First-principles data

formula & space group & case & method & remark & result \\
\hline
Si₂Ge≡Ge• centre near the SiO$_2$/relaxed Si$_{0.25}$Ge$_{0.75}$(001) interface & - & 1.4 Å into the Si0.25Ge0.75 from interface 1, total charge 0, reaction: Ge• + HF → Ge-F + H & r2SCAN+rVV10 & one path at one site in one model; the released atom ends up bonded, not free; not checked against measurements & E$_{TS}$ − E$_{IS}$ 1.63 eV; reverse activation energy 1.31 eV; reaction energy 0.32 eV \\
the reaction WCl5* + AlH2* → WCl4* + AlH2Cl* on W(110) & - & - & rev-vdW-DF2 & this method puts whole depositions too far uphill & ΔE of reaction with adsorbates at infinite separation -0.89 eV \\
the gas-phase oxidative addition Rh(CH2CHCH2)(CO) + HCl → RhH(CH2CHCH2)Cl(CO) & - & - & ωB97X-D3(BJ) & - & Hirshfeld charge of the rhodium atom in the product 0.35 e \\
Mo & Im-3m & Ge on Mo's site at the 1/2⟨111⟩ 71° mixed dislocation, Burgers vector 1/2⟨111⟩, line along ⟨111⟩, glide plane (110), one defect per 8.1 Å of line & RPBE on PBEsol geometries & the same calculation in r2SCAN missed its lab check in other metals & segregation energy to the dislocation, sign chosen so that positive means attraction 0.83 eV \\
magnesium-containing Σ = 3 (112)[1$\bar{1}$0] symmetrical tilt boundary in face-centred cubic Al & - & areal solute density 1.28 atoms/nm² & DFT (PBEsol) & the same calculation in r2SCAN missed its lab check & minimum segregation energy over all sites, relative to the most stable bulk Al site (negative if bound) -0.21 eV \\
adatom on Cu(111) & - & reaction Cu* + HI(g) + PMe3(g) → CuI(PMe3)(g) + 0.5 H2(g) at the added Cu atom (originally bonded to 3 Cu), periodic surface cell, 1.37 nm² in area & rev-vdW-DF2//r2SCAN+rVV10 & not checked against measurements & overall reaction energy per atom removed -1.37 eV \\
zinc-blende InP & F$\bar{4}$3m, #216 & hydrogen interstitial migration, path: the lowest for long-range travel, charge +1 & DFT (PBEsol) & the same calculation in r2SCAN missed its lab check & lowest principal value of the migration dipole tensor, P$_{saddle}$ − ⟨P$_{ground}$⟩ with the ground state averaged over its orientations (positive when it dilates the lattice) -8.3 eV; middle eigenvalue of ΔP = P$_{saddle}$ − ⟨P$_{ground}$ state⟩, with ⟨ ⟩ the average over orientations (positive for lattice expansion) -2.0 eV; maximum eigenvalue of the elastic dipole difference P$_{saddle}$ − ⟨P$_{gs}$⟩, with ⟨ ⟩ the average over orientations (positive = expansive) -1.5 eV \\
monoclinic ZrO$_2$ & - & Mg$_{\mathrm{Zr}}$ center, -2 charge state, 1 × 10²⁰ defects per cm³, excluding scattering by free carriers, isotropic average & r2SCAN + T-matrix and Boltzmann transport & this method missed its lab check on dopants that give free carriers; the defect's scattering is probably a little low; the host's anharmonic force constants fit less well than usual & lattice thermal conductivity reduction at 300 K 14 %; added lattice thermal resistivity Δ(1/κ$_L$) at 300 K 15 m K/kW \\
product-side complex in the gas-phase protolytic ligand exchange WOF$_4$ + HI → WOF$_3$I + HF & - & S = 0 & ωB97X-D3(BJ) & - & H-F internuclear distance for the bond formed in going from reactants to products 0.94 Å; hydrogen-fluorine bond order from Mayer analysis for the bond that the reaction forms 0.90 \\
surface-bound H$_2$ on silicon-terminated Mo$_3$Si(110) & - & - & optB88-vdW//rev-vdW-DF2 & the same calculation in rev-vdW-DF2 missed its lab check & surface binding energy of the adsorbate, E$_b$ (negative if bound) -0.32 eV \\
gas-phase reaction (CH3)2NNH2 → CH3NCH2 + NH3 & - & - & optB88-vdW//PBE0-D3(BJ) & the same calculation in ωB97M-V missed its lab check on main-group barriers & enthalpy of activation at 298 K for a single step 272.7 kJ mol⁻¹ \\
F dopant at the O site of amorphous In-Ga-O with cation ratio In:Ga = 3:1 & - & O site originally coordinated by two Ga at 1.93 and 1.93 Å and one In at 2.13 Å & DFT (r2SCAN) & a learned potential made the glass; not checked against measurements; one site in one model & reaction energy E$_r$ for occupying the vacant O site from ½F$_2$ (charge state going from 0 to +1, electron chemical potential at the CBM, negative if downhill) -4.82 eV; reaction energy E$_r$ for occupying the vacant O site from ½F$_2$ (charge state going from +2 to +1, electron chemical potential at the CBM, negative if downhill) -3.61 eV \\
O vacancy near the amorphous Al$_2$O$_3$/amorphous InGaZnO$_4$ interface & - & 2.5 Å from interface 2 in a-InGaZnO$_4$, coordinated by 1 Ga, 2 In and 1 Zn, E$_F$ at the a-InGaZnO$_4$ VBM, chemical potential referenced to O$_2$ molecules & hybrid DFT (HSE06) & one site in one model; not converged with the cell's size; not checked against measurements & formation energy of the 0 charge state 3.49 eV \\
diamond cubic Si & Fd-3m & As on Si's site next to Pt on Si's site, charge -1, spin 1, about C3v symmetry, nucleus: Pt with 3 Si at 2.31 Å and 1 As at 2.42 Å, part of the defect and with the most spin & PBEsol on HSE06 geometries & transition-metal guests' couplings missed their lab check; the ground state is unsure; sensitive to the k-mesh; much of the isotropic part may be the PAW potential's error; the orbital term is left out, and may be large & ¹⁹⁵Pt isotropic hyperfine constant -71.7 MHz \\
aqueous oxidation of the Si-Si bond of SiH(OSiH3)(SiH3)-SiH3 (a cluster model of silicon's native oxide) by peracetic acid & - & multistep oxidation in 1 M etchant with 3 extra explicit solvent waters & PBE0-D3(BJ)/SMD//B3LYP-D4 & this method missed its lab check & ΔG‡(25 °C, largest rise from reactants or any earlier minimum) 78.2 kJ mol⁻¹; log10 of the Eyring rate constant per bond (s⁻¹) at 25 °C and 1 M etchant -0.9 \\
clean NiAl(110) slab & - & Si atom (in C6H18N3Si; bonded to 3 N, and to Ni of the surface) of reacted SiH(NMe2)3 (split into C6H18N3Si (on Al and Ni) and H (on Ni)), adsorbate coverage of 1.08 per nm² & r2SCAN+rVV10 & other products may be lower & length of the shortest silicon–nitrogen bond 1.73 Å; longest Si–N bond length 1.88 Å; Si–Ni bond length to the surface 2.19 Å; height relative to the topmost heavy atom of the surface before adsorption 2.0 Å \\